- Ti vacancy in a stack of monoclinic HfO2(010) between TiN(001) electrodes with 3.7 more O per nm², in the electrode's outer plane at interface 1, at a site bonded to 5 N + 1 O, 9.4×10¹³ per cm²: DFT-r2SCAN (remark: one site in one model; not checked against measurements) formation energy at the electrode's Fermi level (against hcp Ti) 4.43 eV